DFT results

r2SCAN+rVV10 run on CsNaSe (P4/nmm) finished: Na NQCC (absolute value) = 0.967 MHz, Na NQR frequency ν_NQR (highest line) = 0.484 MHz, principal EFG component Vzz at the Se site = 0.97 ×10²¹ V/m², η of the EFG at Se = 0.00
r2SCAN run on tetragonal Ta₈Mn (I4/mmm) finished: average net Bader charge per Ta atom = 0.05 e, average net Bader charge per Mn atom = -0.37 e